M-phase (P21/c) HfO2 (-111) film with 6 layers of metal ions and vacuum on both sides, dysprosium doping in the outermost cation plane, 2 Dy in place of Hf plus 1 O vacancy per 44 Å², bare surfaces by LDA on r2SCAN+rVV10 geometries (remark: not checked against measurements) → solution energy (taking up bixbyite Dy2O3 and giving off monoclinic HfO2) -0.423 eV per Dy, Δ(E_vac,near − E_vac,far) on doping (faces near to and far from the dopants) -1.05 eV